{"formula": "clean and atomically smooth fcc Ir(100) surface", "case": "surface cell area 118 Å²", "xc": "r2SCAN + Boltzmann transport", "remark": "this method missed its lab check", "drift-momentum loss fraction 1 − p on electron scattering (specular = 0)": 0.267, "resistivity increase due to surface scattering times film thickness, per surface, for thick films [μΩ cm nm]": 1.98, "pre-relaxation diffuseness 1 - p of electron scattering (0 if perfectly specular)": 0.288, "resistivity increase due to surface scattering times film thickness, per surface, for thick films with specularity set to zero [μΩ cm nm]": 7.41}